First-principles data

## HfO4Sn in Cmmm, external pressure of 7.5 GPa
GW (G0W0 from PBE) results
theoretical Eg (direct): 4.291 eV

## IrCu in R-3m
PET-OMat-S (machine-learned potential) results
E_form: 0.09 eV atom⁻¹